Computed values

Compound  Symmetry  Case  Theory  Result
rock-salt SrO  Fm-3m  +0.5% uniaxial strain along [110]  DFT (LDA)  E_strain 0.165 meV/atom; σ_uniaxial (tensile > 0) 0.745 GPa
Cs2NaRhF6  Fm-3m, #225  +4.5% (001) biaxial strain  DFT (PBEsol)  E_strain 11.78 meV/atom; ⟨σ∥⟩ (tension positive) 2.304 GPa
Na2Pb2S3  C2/m, #12  under uniaxial strain of -0.75% in the [001] direction  DFT (PBEsol)  E_strain 0.135 meV/atom; σ_uniaxial (tensile > 0) -0.203 GPa
GaPOS3  P1  -2.4% uniaxial strain along [001]  DFT (PBEsol)  E_strain 1.080 meV/atom; σ_uniaxial (tensile > 0) -0.681 GPa